HISS predicts that a (100)-oriented Ga2O3 surface (Pbcn) (d_slab = 7.4 Å) has a computed smallest direct gap of 5.158 eV. In experiments on bulk Ga2O3 (β, monoclinic, C2/m), the smallest direct gap is 4.76 eV.
HISS predicts that a (001)-oriented CdPb4S5 surface (I4/m) (d_slab = 8.8 Å) has a computed smallest direct gap of 2.124 eV.
DFT-HSE06 gives a (100)-oriented Ga4InAs5 surface (I-4m2) (d_slab = 6.1 Å) a computed smallest direct gap of 1.326 eV. In the lab, Ga0.8In0.2As (alloy, F-43m) shows a band gap of 1.13 eV (film, 300 K, direct; epitaxial single crystal on (100) GaAs, n = 1e17-1e18 cm-3, electroreflectance).
HSEsol gives AlSiP3 (Pnma) a computed smallest direct gap of 1.848 eV.
DFT-HSE06 predicts that a (100)-oriented ThNCl surface (P4/nmm) (d_slab = 12.1 Å) has a computed smallest direct gap of 4.228 eV.
DFT-r2SCAN gives ZnBe2Te3 (Cc) a computed smallest direct gap of 2.776 eV.
DFT-r2SCAN predicts that the (010) surface of NaBi2NbO6 (P21/c) (12.1 Å film) has a computed smallest direct gap of 3.173 eV.
DFT-HSE06 predicts that RhAgRb2Cl6 (P-3m1) has a computed smallest direct gap of 3.215 eV.
HSE06+D3(BJ) gives a 2D form of YbOBr (P4/nmm) (layer count 1) (remark: 4f levels left out) a computed smallest direct gap of 5.920 eV.
DFT-r2SCAN predicts that a (100)-oriented VAg2KO4 surface (I-42m) (d_slab = 11.6 Å) has a computed smallest direct gap of 1.388 eV.
r2SCAN+rVV10+SOC gives In2ZrSe3 (P21/m) (remark: doubtful: the gap is so narrow that the bands may be crossed or inverted) a computed smallest direct gap of 0.071 eV.
HSE06+D3(BJ) predicts that a sheet of Li2HOCl (P4mm) (1 layer) has a computed smallest direct gap of 4.866 eV.
DFT-HSE06 gives LaCu2InO4 (P-3m1) a computed smallest direct gap of 2.377 eV.
HISS gives a (100)-oriented Tl2MgSiTe4 surface (I-42m) (d_slab = 12.5 Å) a computed smallest direct gap of 1.484 eV.
DFT (LDA) predicts that a (10-10)-oriented ZnCd5Se6 surface (P31m) (d_slab = 6.4 Å) has a computed smallest direct gap of 1.634 eV.
GW (G0W0 from r2SCAN) gives a (010)-oriented InCuSTe surface (Cc) (d_slab = 8.2 Å) a computed smallest direct gap of 1.904 eV.
HSE06+D3(BJ) gives ZrSn4S2Se8 (Cm) a computed smallest direct gap of 1.300 eV and a hole mass (harmonic mean over directions) of 0.352 m_e.
r2SCAN+D3(BJ) gives a (010)-oriented Al3GaP2Sb2 surface (Cm) (d_slab = 10.3 Å) a computed smallest direct gap of 1.244 eV.
HSE12 gives In4CdP4Se (R3m) a computed smallest direct gap of 1.499 eV.
HSE06+D3 predicts that a 2D form of BSe (P-3m1) (layer count 1) has a computed smallest direct gap of 4.357 eV.
DFT-HSE06 gives a (010)-oriented Zn2MgSrF8 surface (Cmmm) (d_slab = 3.5 Å) a computed smallest direct gap of 5.644 eV.
DFT-HSE06 predicts that a (010)-oriented AlCuSTe surface (Cc) (d_slab = 4.0 Å) has a computed smallest direct gap of 3.264 eV.
rVV10 predicts that a 2D form of ReTe2 (P-1) (layer count 1) has a computed smallest direct gap of 1.108 eV.
GW (G0W0 from PBEsol) predicts that LaSrAsS (R3m) has a computed smallest direct gap of 1.454 eV.